First-principles data

hybrid DFT (HSE06) gives BBrO3Pb2 (#150) a magnetic moment of 0.00 μ_B/atom.